## K$_2$SCl$_4$ in I4/mmm, tetragonal
r2SCAN+rVV10 results
energy above the convex hull: 61 meV atom⁻¹
cohesive energy (E$_{coh}$): 2.85 eV per atom
density: 2.13 g/cm^3

## CeMgNi$_4$ in F$\bar{4}$3m, cubic
DFT-r2SCAN results
Ni–Ni nearest-neighbor distance: 2.43 Å
d$_{NN}$(Mg–Ni): 2.88 Å
d$_{NN}$(Ce–Ni): 2.89 Å

## Li2SrAg2Sb2 in R-3m
DFT-r2SCAN results
mean Bader charge on lithium atoms: 0.87 e
mean Bader charge on strontium atoms: 1.44 e
mean Bader charge on silver atoms: -0.39 e
mean Bader charge on antimony atoms: -1.20 e

## MnN2S2 in P-1
r2SCAN+rVV10 results
site-averaged Mn spin moment (incl. induced contributions): 3 μB

## TaVMn$_2$Ir$_2$Al$_2$ in P$\bar{4}$m2, tetragonal
DFT-r2SCAN results
mean Bader charge on tantalum atoms: 1.33 e
mean Bader charge on vanadium atoms: 1.17 e
mean Bader charge on manganese atoms: -0.38 e
mean Bader charge on iridium atoms: -2.91 e
mean Bader charge on aluminum atoms: 2.04 e

## LaNiGa$_2$ in Cmmm, orthorhombic
DFT-r2SCAN results
width of the hyperbolic region: 0.00 eV
mean interband ε″ (800–2500 nm): 28

## La$_3$MnAl$_3$Sn$_2$ in P$\bar{6}$2m, hexagonal
DFT-r2SCAN results
magnitude of the spin contribution to the manganese magnetic moment in the presence of SOC: 3.74 μB

## Mg$_4$CuAu in I422, tetragonal
DFT-r2SCAN results
elastic constant C$_{11}$: 85.4 GPa
elastic constant C$_{12}$: 72.3 GPa
elastic constant C$_{13}$: 37.1 GPa
elastic constant C$_{33}$: 126 GPa
elastic constant C$_{44}$: 31.1 GPa
elastic constant C$_{66}$: 38.3 GPa